Task: estimate the rigid-ion Morse (force field) result for rhombohedral BaTiO3 (R3m) (+2.4% biaxial strain in the (0001) plane, other dimensions held) (remark: doubtful).
Answer: total energy per atom referenced to zero strain 17.71 meV per atom and mean in-plane stress σ∥ (positive = tensile) 8.714 GPa

Q: What does MACE-MPA-0 (machine-learned potential) give for hexagonal Al9Co2Eu (P6/mmm) (+1.5% uniaxial strain along [1-100])?
A: The total energy per atom referenced to zero strain is 1.121 meV per atom and the applied uniaxial stress (σ > 0 for tension) is 1.381 GPa.

Task: estimate the PBE result for an ultrathin sheet of Pt2SSe5Sn (+1% uniaxial strain in its plane, at right angles to a shortest lattice vector).
Answer: total energy per atom referenced to zero strain 0.760 meV per atom and uniaxial stress (tension positive) 0.649 N/m

Q: What does PET-OMAD-S (machine-learned potential) give for tetragonal GeO8SiZr2 (I-4) (-3% uniaxial strain along [100], other dimensions held)?
A: The total energy per atom referenced to zero strain is 11.92 meV per atom and the applied uniaxial stress (σ > 0 for tension) is -12.93 GPa.

Task: estimate the GFN1-xTB (tight binding) result for trigonal AlGa5N6 (P31m) (+1% uniaxial strain along [11-20]).
Answer: total energy per atom referenced to zero strain 0.587 meV per atom and applied uniaxial stress (σ > 0 for tension) 1.467 GPa

Task: estimate the PET-OMat-S (machine-learned potential) result for HfWO5 (Pmn21) (-1% biaxial strain in the (010) plane).
Answer: total energy per atom referenced to zero strain 3.675 meV per atom and mean in-plane stress σ∥ (positive = tensile) -3.977 GPa

Task: estimate the PBE result for rhombohedral LAO (R-3c) (+1% biaxial strain in the (0001) plane).
Answer: total energy per atom referenced to zero strain 2.873 meV per atom and mean in-plane stress σ∥ (positive = tensile) 3.971 GPa

Q: What does PET-OMat-S (machine-learned potential) give for tetragonal Fe2Mn3Ni5 (P4/mmm) (+1.5% biaxial strain in the (001) plane)?
A: The total energy per atom referenced to zero strain is 3.735 meV per atom and the mean in-plane stress σ∥ (positive = tensile) is 3.408 GPa.

Task: estimate the MACE-MPA-0+D3(BJ) (machine-learned potential) result for hexagonal cesium nickel chloride (P6_3/mmc) (+2.4% uniaxial strain along [0001]).
Answer: total energy per atom referenced to zero strain 2.394 meV per atom and applied uniaxial stress (σ > 0 for tension) 1.200 GPa

Task: estimate the PBEsol result for beta-molybdenum disilicide (P6_222) (+2.4% uniaxial strain along [1-100]).
Answer: total energy per atom referenced to zero strain 8.469 meV per atom and applied uniaxial stress (σ > 0 for tension) 8.377 GPa

Task: estimate the SevenNet-0 (machine-learned potential) result for Mg2Zn3O5 (Cm) (-1.5% biaxial strain in the (001) plane, other dimensions held).
Answer: total energy per atom referenced to zero strain 4.887 meV per atom and mean in-plane stress σ∥ (positive = tensile) -4.360 GPa

Task: estimate the PET-MAD-S 1.6 (machine-learned potential) result for 4H-zinc sulphide (+1.6% biaxial strain in the (0001) plane, other dimensions held).
Answer: total energy per atom referenced to zero strain 5.453 meV per atom and mean in-plane stress σ∥ (positive = tensile) 2.697 GPa

Task: estimate the SevenNet-0 (machine-learned potential) result for Ti2Mo9Cu (C2/m) (+3.38% shear strain between [100] and [001]).
Answer: total energy per atom referenced to zero strain 1.949 meV per atom and shearing stress (τ) 1.176 GPa

Q: What does PET-OMAD-S (machine-learned potential) give for trigonal AlGaInP3 (P3m1) (+2.25% biaxial strain in the (11-20) plane)?
A: The total energy per atom referenced to zero strain is 9.998 meV per atom and the mean in-plane stress σ∥ (positive = tensile) is 3.208 GPa.

Task: estimate the r2SCAN result for wolframite-type scandium tantalate (+1.5% uniaxial strain along [001]).
Answer: total energy per atom referenced to zero strain 1.783 meV per atom and applied uniaxial stress (σ > 0 for tension) 3.485 GPa

Q: What does SevenNet-0 (machine-learned potential) give for NaCo5O3F5 (Cm) (-1.5% uniaxial strain along [010]) (remark: not the ground state)?
A: The total energy per atom referenced to zero strain is 0.542 meV per atom and the applied uniaxial stress (σ > 0 for tension) is -0.947 GPa.

Task: estimate the EAM (force field) result for ruthenium (+3.38% shear strain between [0001] and [1-100]).
Answer: total energy per atom referenced to zero strain 9.673 meV per atom and shearing stress (τ) 6.813 GPa

Q: What does r2SCAN give for tetragonal BGaP2 (P-4m2) (-3% biaxial strain in the (001) plane)?
A: The total energy per atom referenced to zero strain is 21.93 meV per atom and the mean in-plane stress σ∥ (positive = tensile) is -7.779 GPa.

Q: What does PET-OMat-S (machine-learned potential) give for cubic Al2LiRh (Fm-3m) (+2% biaxial strain in the (001) plane, other dimensions held)?
A: The total energy per atom referenced to zero strain is 8.076 meV per atom and the mean in-plane stress σ∥ (positive = tensile) is 4.532 GPa.

Task: estimate the PET-OMAD-S (machine-learned potential) result for monoclinic Cd3SeTe2 (C2) (+1.5% biaxial strain in the (001) plane).
Answer: total energy per atom referenced to zero strain 2.197 meV per atom and mean in-plane stress σ∥ (positive = tensile) 0.796 GPa

Q: What does rigid-ion Morse (force field) give for orthorhombic O4SiSn (Cmmm) (-1% biaxial strain in the (001) plane)?
A: The total energy per atom referenced to zero strain is 3.116 meV per atom and the mean in-plane stress σ∥ (positive = tensile) is -5.033 GPa.

Q: What does PBEsol give for cubic tungsten(VI) oxide (Pm-3m) (+2% biaxial strain in the (001) plane)?
A: The total energy per atom referenced to zero strain is 21.32 meV per atom and the mean in-plane stress σ∥ (positive = tensile) is 12.17 GPa.

Task: estimate the PBE result for an ultrathin sheet of tungsten disulfide (+3% uniaxial strain along a shortest lattice vector).
Answer: total energy per atom referenced to zero strain 10.15 meV per atom and uniaxial stress (tension positive) 3.652 N/m

Q: What does PBE give for rhombohedral AlGaMg3O6 (R3m) (+1.5% uniaxial strain along [0001])?
A: The total energy per atom referenced to zero strain is 1.594 meV per atom and the applied uniaxial stress (σ > 0 for tension) is 3.053 GPa.

Q: What does PET-MAD-S 1.6+D3(BJ) (machine-learned potential) give for PtS2 (P-3m1) (+0.8% biaxial strain in the (0001) plane) (remark: doubtful: it relaxed to a cell whose proportions differ from the given one's by over 8%)?
A: The total energy per atom referenced to zero strain is 1.363 meV per atom and the mean in-plane stress σ∥ (positive = tensile) is 1.480 GPa.

Task: estimate the PET-OMAD-S+D3(BJ) (machine-learned potential) result for ringwoodite (magnesium orthosilicate) (+2% uniaxial strain along [001]).
Answer: total energy per atom referenced to zero strain 3.008 meV per atom and applied uniaxial stress (σ > 0 for tension) 5.133 GPa

Q: What does LDA give for CuAlTe2 (P3m1) (+1% biaxial strain in the (0001) plane)?
A: The total energy per atom referenced to zero strain is 1.843 meV per atom and the mean in-plane stress σ∥ (positive = tensile) is 1.175 GPa.

Task: estimate the CHGNet 0.3.0 (machine-learned potential) result for hexagonal diamond silicon (+2.4% uniaxial strain along [1-100]).
Answer: total energy per atom referenced to zero strain 3.215 meV per atom and applied uniaxial stress (σ > 0 for tension) 1.911 GPa

Q: What does PET-OMAD-S (machine-learned potential) give for CaF2-type nickel disilicide (-0.8% biaxial strain in the (110) plane)?
A: The total energy per atom referenced to zero strain is 1.252 meV per atom and the mean in-plane stress σ∥ (positive = tensile) is -1.839 GPa.

Q: What does PET-OMAD-S (machine-learned potential) give for monoclinic GeN2OSi (Cc) (+3% biaxial strain in the (010) plane, other dimensions held)?
A: The total energy per atom referenced to zero strain is 20.42 meV per atom and the mean in-plane stress σ∥ (positive = tensile) is 8.291 GPa.

Q: What does PET-OMAD-S (machine-learned potential) give for orthorhombic O6Si2Zr (C222) (-1% uniaxial strain along [100])?
A: The total energy per atom referenced to zero strain is 0.530 meV per atom and the applied uniaxial stress (σ > 0 for tension) is -0.951 GPa.

Q: What does PBE+D3(BJ) give for triclinic NaH4N3C3O4 (P-1) (+2% uniaxial strain along [001])?
A: The total energy per atom referenced to zero strain is 0.830 meV per atom and the applied uniaxial stress (σ > 0 for tension) is 1.522 GPa.